a β-SiB3(110)/enargite-type Cu3PSe4(010) stack was studied in r²SCAN+rVV10 with HSE06 band edges, where its barrier height for holes going from SiB3 to Cu3PSe4 equals -0.877 eV and its barrier height for electrons going from Cu3PSe4 to SiB3 equals 0.241 eV.
SrLa4AcGa5HfO18 (P3) was studied in hybrid DFT (HSE06), where its calculated band gap Eg equals 5.54 eV.